First-principles data

compound; symmetry; case; functional; remark; result
amorphous InGaZnO_x (In/Ga/Zn molar ratio 4/1/1); -; O atom (bonded to 2 In and 2 Zn at 1.92 to 2.40 Å), defect-free, quenched sample 2; DFT-r2SCAN; "such values missed their lab check; a learned potential made the glass"; "¹⁷O NMR quadrupolar coupling parameter C_Q 3.21 MHz; quadrupolar asymmetry parameter η_Q 0.32"
YPt2Si; Pnma; r2SCAN structure, axes c < b < a; LAK; -; average carrier speed at the Fermi level 4.07 ×10⁵ m/s
amorphous SiO2 with 4.1 OH per nm²; -; etch step (*O)3Si(OH) + H2O(g) + NH3(g) → (*O)2Si(OH)2 + *OH + NH3(g) (H2O breaking the Si-O back bond, with NH3 as the proton's relay), at the Si that starts bonded to O at 1.59, O at 1.62, O at 1.64 and O at 1.65 Å, whose 1.62 Å bond breaks, 1.45 nm² cell; r2SCAN+rVV10; "this method missed its lab check on barriers; one patch of a glass that a learned potential made; one site of one small amorphous model; the saddle covers only part of the step; the surface is metastable, as it has a lower form"; "activation barrier relative to the adsorbed reactants 0.98 eV; E_TS (relative to separated reactants) -0.61 eV; backward barrier from the surface-bound products 0.12 eV"
amorphous InGaZnO_x (In/Ga/Zn molar ratio 1/1/2); -; O atom (bonded to 1 In, 1 Ga and 1 Zn at 1.82 to 2.17 Å), defect-free, quenched sample 1; LAK on r2SCAN geometries; "such values missed their lab check; a learned potential made the glass"; ¹⁷O NMR quadrupolar coupling parameter C_Q 5.00 MHz
pre-reaction adduct for gas-phase formation of Si(OCH3)3(CHCH2CH3) and Si(OH)(OSiH3)3 from Si(OCH3)3(CH2CH2CH3) and Si(O)(OSiH3)3; -; "doublet; second reactant: a molecular model of a non-bridging oxygen, which is an Si-O radical; surface modeled: silica"; ωB97X-D3(BJ); -; "ΔS(298 K, 1 bar) relative to separated reactants -231.1 J/(mol K); Hirshfeld charge of the first reactant fragment 0.13 e; summed atomic spin populations Σρ_spin of the reactant 1 fragment 0.07"
wurtzite Al0.75Sc0.25N doped with Be on 12.5% of cation sites and charge-compensated by vacancies on 4.17% of the N sites; -; stress-free, one quasi-random Al30Sc12Be6N46 cell, single domain; DFT (LDA); the same calculation in r2SCAN+rVV10 missed its lab check; "piezoelectric strain coefficient d31 -9.6 pm/V; piezoelectric strain coefficient d15 -2.0 pm/V"
low-density a-InGaZnO4 (ρ = 5.53 g/cm³); -; "O atom (bonded to 1 In, 1 Ga and 1 Zn; 2.50 Å from the defect) at an O vacancy holding one H (charge -1; as H on metal; the missing O was bonded to 2 In and 1 Zn; nearest metals Zn at 1.7 Å, In at 1.7 Å, In at 2.3 Å, Zn at 3.2 Å and In at 3.3 Å)"; DFT-r2SCAN; "not checked against measurements; a learned potential made the glass; metals trap two of the electrons, and in HSE06 such forms are almost never as stable as charge +1; without the cell's charged background, about 0.2 eV higher per unit of positive charge; with the core hole its sign may differ"; "ΔE_B(O 1s, initial state) with respect to the pristine-film O average -0.12 eV; initial-state chemical shift of the O 1s XPS binding energy from the same atom's defect-free value -0.07 eV"
amorphous SiOC (9 at.% C, no H, modeled as Si42C10O64); -; reaction Si-C + NH3 → Si-NH2 + H-C of one molecule with one Si-C bond, at one 1.97 Å bond picked as typical, with the attacked Si bonded to 3 O and 1 C, and the leaving C to 4 Si at angles of 100°, 110° and 111° to the bond; PBE0-D3(BJ) on r2SCAN+rVV10 geometries; the glass is a bond-switching model; "calculated E_g (Γ point, unreacted cell without the molecule) 6.84 eV; calculated band gap E_g of the simulation cell (Γ point, pre-reactive complex) 6.69 eV; calculated E_g (Γ point, TS) 5.72 eV; calculated Γ-point band gap of the product supercell 6.71 eV"
hydroxylated monoclinic HfO2(-111), with 2.3 terminal OH and 2.3 bridging OH per nm²; -; "surface Hf atom (bonded to 6 O, and to O of the adsorbate; 1.6 Å below the adsorbate-free surface's top heavy atom) beside the adsorbed product of the step (O)2HfCl2* + H2O → (O)2HfCl(OH)* + HCl (earlier: HfCl4 binds at O-H and loses Cl as HCl, then the grafted group loses Cl as HCl to another O-H), coverage 0.76 per nm²"; HSE06 ΔSCF on r2SCAN+rVV10 geometries; "its lab check passed, but had no case like this; the product may have lower forms; less sure for a transition metal in a compound"; Hf 4f7/2 CLS relative to the substrate component 0.34 eV
free titanium atom; -; lowest spin-unrestricted state found; scalar-relativistic PBE0; -; net number of unpaired spins 2
4H-silicon carbide; -; Ta_Si center, 4H polytype, quasi-cubic (k) Si site, charge +1, no free-carrier scattering, averaged over directions; PBEsol (partly with r2SCAN force constants) + T-matrix and Boltzmann transport; "the same calculation in r2SCAN missed its lab check on dopants that give free carriers; the defect's scattering is probably a little low; from a small supercell, whose images affect the defect strongly"; "lattice heat conductivity for 1 × 10¹⁷ defects per cubic centimetre at 300 K 417 W/mK; κ_L at 300 K with 1 × 10¹⁸ defects/cm³ 373 W/mK; phonon thermal conductivity at 300 K and a defect density of 1 × 10¹⁹ cm⁻³ 270 W/mK; phononic thermal conductivity at 300 K with 1 × 10²⁰ defects per cubic centimeter 125 W/mK"
[Ni(C3H4N2)(H2O)5]²⁺ dissolved in water; -; "octahedral, triplet, ligand bound by 1 ring N, protonated at ring N; ligand, in any protonation state: pyrazole"; B3LYP-D4/C-PCM with 12 explicit outer waters; -; "average Ni–N(ring) bond length 2.055 angstrom; average Ni–O distance to the coordinated water molecules 2.107 angstrom; number of H-bonds donated by the solute to the outer waters 10; H-bond count with outer waters (solute as acceptor) 3"
parallel-stacked bilayer BN (Ab Bc registry); -; sites lettered from the bottom, anions in capitals, in an applied vertical field D/ε0, positive upward, atoms held fixed; HSE06 on r2SCAN+rVV10 geometries; not checked against measurements; calculated E_CBM − E_VBM at 0 V/nm 5.753 eV
seventh transition state in the aqueous cleavage of the Si-N bond of Si(NH2)2F-NHSiH3 (a cluster model of silicon nitride) by acid hydrolysis with H3O⁺; -; "6 further explicit waters, etchant at 1 mol/L, associative path; at this point: Si-N breaks"; ωB97M-V/SMD//B3LYP-D4; -; "Wiberg bond order between the central Si and the leaving N 0.07; IAO partial charge of the central Si 1.89 e; leaving N atom charge (IAO) -1.01 e"
anatase titania; -; Al_Ti–H_i pair, charge 0, C1 symmetry, local vibrational mode: the 2nd highest of 2, a bend or wag of H across its bond to O; DFT-r2SCAN; -; harmonic wavenumber shift Δν for ¹⁸O-for-¹⁶O substitution at one oxygen atom 0.98 Å from the defect's hydrogen -2.5 cm-1
CHCHCHC adsorbed on the Rh(111) surface precovered with 3.0 × 10^14 I atoms/cm²; -; 1.01 nm² cell; r2SCAN+rVV10//rev-vdW-DF2; "the same calculation in rev-vdW-DF2 missed its lab check on clean surfaces; the slab's lower magnetic state isn't used"; "formation energy with CH4(g) and H2(g) as reference states 4.20 eV; change in E_ads with respect to the pristine surface (positive = less strongly bound) 0.19 eV"
gas-phase reaction Ir(acac)(C4H6) → Ir(acac) + butadiene; -; C4H6: butadiene, acac: acetylacetonato; CCSD(T)//PBE0-D3(BJ); not checked against measurements; BDE at 298 K 410.2 kJ mol⁻¹
one titanium atom on free-standing monolayer 1H-MoSe2 with a vacancy of one molybdenum and all its six selenium neighbours; -; at the transition state for passing through; r2SCAN+rVV10; -; deformation energy of the sheet 1.09 eV
gas-phase dissociative electron attachment e⁻ + TaCl2(NMe2) → TaCl2 + NMe2⁻; -; -; PBE0-D3(BJ)//ωB97X-D3(BJ); "not checked against measurements; a ground state's spin is unsure"; 0 K thermochemical threshold energy 3.48 eV
clean W(110) compared with amorphous SiO2 with an OH density of 4.1 nm⁻²; -; "initial uptake of bis(cyclopentadienyl)dimethylhafnium after the inhibitor (dimethylamino)trimethylsilane (100 Pa; a full layer wherever it stays), precursor at 10 Pa"; transition-state theory on r2SCAN+rVV10 (no better than guessing on published processes); "this method missed its lab check on sticking probabilities; first steps on ideal surfaces, not a film's selectivity; one patch of a glass that a learned potential made; the slab has a lower form; this approach missed its lab check on selectivity; uptake on SiO2 is rough; uptake on W(110) is rough"; "decadic logarithm of the uptake rate ratio r(W(110))/r(SiO2) at 150 °C 7.4; decadic logarithm of the uptake rate ratio r(W(110))/r(SiO2) at 250 °C 5.5"
hydrogen abstraction from NH3* by acac*, yielding NH2* and Hacac*, on Ir(111); -; Hacac: acetylacetone (enol), acac: acetylacetonate; r2SCAN+rVV10//rev-vdW-DF2; the same calculation in rev-vdW-DF2 missed its lab check; activation energy relative to the separately adsorbed reactants 1.02 eV
(212)-twinned interface between two C11b MoSi2 crystals; -; -; DFT-PBEsol; not checked against measurements; separation energy 3.44 J/m2
amorphous In-Ga-Zn oxide (In:Ga:Zn = 1:3:2); -; "O atom (neighbours Ga at 1.96 Å (which has 5 O), Zn at 1.97 Å (4 O), Zn at 1.98 Å (5 O), Zn at 2.06 Å (4 O); 3.55 Å from the defect) at an O vacancy (charge 0; the missing O was bonded to 1 In, 1 Ga and 2 Zn; nearest metals Ga at 1.4 Å, Zn at 1.4 Å, In at 2.5 Å, Zn at 2.7 Å and Zn at 3.4 Å)"; r2SCAN ΔSCF; "not checked against measurements; a learned potential made the glass"; core-electron binding energy shift ΔCEBE of O 1s from the O mean in the defect-free film -0.57 eV
V_O+2H complex in a-InZnO (In:Zn = 1:3); -; mean over sites; DFT-r2SCAN; "a learned potential made the glass; not checked against measurements; the RPA puts such levels lower in energy"; "transition level (2+/0) below E_c -0.96 eV; position of the +2/0 charge-state transition below the conduction band bottom, once each charge state has taken any downhill hop -0.88 eV"